crystal	system	functional	remark	quadrupole coupling C_Q of ¹¹⁵In [MHz]
a-InZnO (In:Zn = 5:1)	In atom (bonded to 5 O; 3.35 Å from the defect) at an O vacancy holding two H (charge +2; as one H on metal and a hydroxyl; the missing O was bonded to 2 In and 1 Zn; nearest metals Zn at 1.8 Å, In at 2.2 Å, In at 2.5 Å, In at 3.4 Å and In at 3.4 Å)	HSE06 on r2SCAN geometries	such values missed their lab check, which had only other elements; a learned potential made the glass	326